KInGe4Se6S4 (space group C2) by r2SCAN+rVV10 → cell volume per atom 34.1 Å³ per atom